First-principles data

Within r2SCAN-D4//ωB97X-D3(BJ), the gas-phase reaction Hf(MeCp)2(CH3)2 + cyclo[OSiH2OSiH2OSiH2] → Hf(OSiH2OSiH2OSiH2CH3)(MeCp)2(CH3) (second reactant: a molecular model of a siloxane ring of three Si; surface modeled: silica) (remark: not checked against measurements) is found to have an enthalpy change from reactants to products at 298 K of -113.5 kJ mol⁻¹. Within transition-state theory on r2SCAN+rVV10, the reaction Si-O + H2 → Si-H + H-O of one molecule with one Si-O bond in methyl-terminated OSG (SiCOH) with Me/Si = 1.0 (Si₂₂C₂₂O₃₃H₆₆ cell) (at one 1.63 Å bond picked for a low product, with the attacked Si bonded to 3 O and 1 C, and the leaving O to 2 Si at an angle of 135° to the bond) (remark: not checked against measurements; the glass is a bond-switching model; no tunnelling or back reaction) is found to have a pre-exponential factor including the ZPE term at 900 °C (log10 of the value in s⁻¹) of 11.7. Within PBEsol, a nitrogen–niobium defect pair (N_S–Nb_Mo) in 2H-molybdenum disulfide (P6₃/mmc, #194) (2H polytype, at the measured lattice, charge 0, Cs symmetry, local vibrational mode: the highest of 4) is found to have a harmonic frequency of 598 cm-1. Butyltrihydroxysilane adsorbed on W(110) (clean surface) (1.13 nm² cell) was studied in r2SCAN+rVV10 (remark: the adsorbed molecule has a nearly broken bond), where its supercell dipole moment change due to adsorption, positive when the positive end points to the vacuum equals 0.68 e Å, its adsorption-induced change in work function, ΔW equals -1.10 eV, its zero-point vibrational energy correction to E_ads equals 0.02 eV and its adsorption entropy from harmonic vibrational frequencies at 250 °C and 1 bar equals -244 J/(mol K). Within PBE0-D3(BJ), the gas-phase reaction HfCl4(OH2) → HfCl4 + H2O (remark: not checked against measurements) is found to have a BDE at 298 K of 58.6 kJ mol⁻¹ and a reaction entropy at 298 K and 1 bar of 121 J/(mol K). gaseous Cu(acac) (name: (acetylacetonato)copper) was studied in binary-encounter-Bethe (BEB) theory on Hartree-Fock orbitals with an ωB97M-V threshold (remark: not checked against measurements; its ionization threshold is unsure; Hartree-Fock's electronic state may differ from DFT's), where its Maxwell-averaged electron ionisation rate coefficient ⟨σv⟩ at T_e = 2 eV equals 4.7e-16 m³/s, its Maxwell-averaged electron ionisation rate coefficient ⟨σv⟩ at T_e = 3 eV equals 3.1e-15 m³/s, its Maxwell-averaged electron ionisation rate coefficient ⟨σv⟩ at T_e = 5 eV equals 1.8e-14 m³/s and its Maxwell-averaged electron ionisation rate coefficient ⟨σv⟩ at T_e = 10 eV equals 9.7e-14 m³/s. Within ωB97M-V/SMD//B3LYP-D4, the first intermediate of the wet-etch step in which aqueous HF breaks the Si-N bond of the silicon nitride cluster Si(NH₂)₂(OH)-NHSiH₃ (3 further explicit waters, etchant at 1 mol/L, associative path; at this point: adduct) is found to have a Wiberg bond order (WBO) of the silicon–nitrogen bond to the leaving group of 0.74, an IAO charge on the central Si atom of 1.76 e and an IAO charge q(N) of the leaving atom of -1.19 e. Within r2SCAN, antipolar o-Hf₀.₅Zr₀.₅O₂ (Pbca) with Ge substituted at 6.25% of the cation sites (stress-free, one quasi-random Hf15Zr15Ge2O64 cell) (remark: not checked against measurements) is found to have a smallest of the three pseudocubic lattice parameters of 5.019 Å, a length of the middle pseudocubic axis of 5.066 Å and a largest pseudocubic lattice parameter of 5.218 Å. Within PBEsol + Landauer transport, an Ru(0001)/a-W₂N/Ru(0001) sandwich with a roughly 10 Å melt-quenched W₂N layer between hcp Ru electrodes (the lowest in energy of 3 small samples, listed from the bottom up, close-packed rows parallel) (remark: the same calculation in r2SCAN missed its lab check on sharp joins of pure metals; a learned potential made the glass) is found to have a RA of 2.76 fΩ m², a 1 − T̄ (T̄ = mean electron transmission probability) of 82.3 % and a G/A (Landauer) of 0.2981 ×10¹⁵ S/m². Within transition-state theory on HSE06-D3(BJ) on r2SCAN+rVV10 geometries, one Ar atom on free-standing monolayer h-BN with a divacancy (remark: not checked against measurements; bonds of the sheet break open; rough, by a factor of ten or more; no tunnelling) is found to have a log10(k/s⁻¹) for crossing the permeation barrier, per pore, from the gas at 1 bar and 25 °C of -40.8 and a log10(k/s⁻¹) for crossing the permeation barrier, per pore, from the gas at 1 bar and 400 °C of -14.9. Within transition-state theory on RPBE//r2SCAN+rVV10, the reaction Si2H6(g) → Si2H5* + H* (dissociative adsorption) at the two atoms of one dimer (bare Si and bare Si) on clean Si(001)-2x1, one Sn in the nearest non-bonded like site of the top layer (2.36 nm² cell) (remark: r2SCAN+rVV10 missed its lab check on barriers) is found to have a log rate (base 10, s⁻¹ per free site) with the gas at 1 Torr as the initial state, at 400 °C of -2.0, a log rate (base 10, s⁻¹ per free site) with the gas at 1 Torr as the initial state, at 600 °C of -1.3, a log rate (base 10, s⁻¹ per free site) with the gas at 1 Torr as the initial state, at 800 °C of -0.7 and a log rate (base 10, s⁻¹ per free site) with the gas at 1 Torr as the initial state, at 1000 °C of -0.4. a neutral Br atom interacting with a neutral Hf atom in vacuum (lowest electronic state found, head-on collision, by centre-of-mass energy) was studied in scalar-relativistic PBE0 (remark: not checked against measurements), where its r_min at 300 eV equals 0.913 Å, its r_min at 1000 eV equals 0.675 Å and its r_min at 3000 eV equals 0.4987 Å.